Computed values

Calculations on InAlO3 (R3c) with GGA-PBEsol yield a lowest zone-center optical phonon frequency (negative if imaginary) of 144.3 cm⁻¹, an average electronic part of the relative permittivity of 4.261 and a direction-averaged n(0) of 2.064.

With GGA-PBEsol, we obtain for Hf$_{2}$O$_{8}$SiTi (Cmm2) ((001) in-plane biaxial strain of -1%) a lowest zone-center optical phonon frequency (negative if imaginary) of 13.48 cm⁻¹, an average electronic part of the relative permittivity of 5.256 and a direction-averaged n(0) of 2.293.

Calculations on LiGeBiSe3 (P3m1) with DFT-LDA yield a lowest zone-center optical phonon frequency (negative if imaginary) of 60.71 cm⁻¹.

With GGA-PBEsol, we obtain for BaBiSbO6 (P312) a lowest zone-center optical phonon frequency (negative if imaginary) of 88.45 cm⁻¹, an average electronic part of the relative permittivity of 3.981 and a direction-averaged n(0) of 1.995.